{"formula": "zinc blende GaAs", "sg": "#216", "case": "+4.5% shear strain between [001] and [110]", "xc": "GGA-PBEsol", "strain energy per atom [meV per atom]": 7.869, "tangential stress [GPa]": 2.469}
{"formula": "GaMnV", "sg": "#107", "xc": "HSE", "elastic stiffness c13 [GPa]": 137.8, "elastic stiffness c33 [GPa]": 271.9, "elastic stiffness c44 [GPa]": 128.8, "VRH Poisson's ratio": 0.259, "polycrystalline P-wave velocity [km/s]": 6.729, "isotropic aggregate VS [km/s]": 3.839}
{"formula": "Mg3Cd3Se5Te", "sg": "P3m1", "case": "-2.4% uniaxial strain along [0001]", "xc": "HSE", "min. optical phonon freq. at Γ (imag. as negative) [cm^-1]": 23.20}
{"formula": "Ag4SnSb", "sg": "P4/mmm", "xc": "GGA-PBEsol", "min. optical phonon freq. at Γ (imag. as negative) [cm^-1]": 47.96}
{"formula": "In4NPSb2", "sg": "#82", "xc": "DFT-LDA", "calculated bandgap [eV]": 0.00}
{"formula": "Al3InN4", "sg": "#156", "xc": "HSE", "average volume per atom [Å³ per atom]": 11.6}
{"formula": "Bi2ScNaO6", "sg": "#146", "xc": "N12", "remark": "doubtful", "mean electronic dielectric constant ε∞": 6.347, "n_avg (long-wavelength limit, mean over directions)": 2.519}
{"formula": "GaMn2Si", "sg": "#123", "case": "on the lattice of Mn2AlSi", "xc": "r²SCAN", "remark": "doubtful: the cells may be in different spin or electronic states, so their differences needn't come from the stated change", "min. optical phonon freq. at Γ (imag. as negative) [cm^-1]": 171.8}